Computed values

With MACE-MPA-0 (machine-learned potential), we obtain for Al2B3N2P3 [Cm] (remark: without LO-TO splitting) a highest Γ-point phonon frequency of 702 cm⁻¹.

With r2SCAN, we obtain for WCu [P4/mmm, no. 123] (-3% biaxial strain in the (001) plane) a DOS near EF (about ±0.2 eV) of 0.615 states/eV per atom and a ⟨vF⟩ of 5.877 10⁵ m/s.

Calculations on CoFe [R-3m, no. 166] (started as CuPt type) with r2SCAN yield a net magnetic moment μ of 2.28 μB/atom. Experiment gives CoFe (Pm-3m) a saturation moment per atom of 2.5 μB (0 K).

Calculations on Sr2BiTaO6 [R-3, no. 148] with SevenNet-0 (machine-learned potential) yield a formation energy per atom of -2.58 eV per atom.

With PBE, we obtain for Mg3CdZn2Te6 [P3m1, no. 156] an average volume per atom of 33.1 Å3/atom.

With LDA, we obtain for CoCdZn4O6 [R3, no. 146] a ρ_calc of 6.109 g/cc, an average nearest-neighbor distance of 1.954 Å, a unit-cell edge length a of 5.622 Å, a c-axis length of 15.76 Å and a Co-site bond length averaged over the 4 nearest neighbours of 1.918 Å.

Calculations on SnGe2S3 [Cm] with LDA yield a bulk modulus of 49 GPa.

With PBEsol, we obtain for ordered Mg0.25Cd0.5Zn0.25O [Pm, no. 6] (+3% uniaxial strain along [001]) (remark: doubtful) a direction-averaged hole mass mh (harmonic mean) of 0.352 m_e.